Simulation summary

crystal  method  density of states within about 0.2 eV of the Fermi energy [states/eV per atom]
A15 Mo  mTASK  0.481